Computed values

AsGaInSb in Pmm2
functional: WC
formation energy per atom: -0.15 eV atom⁻¹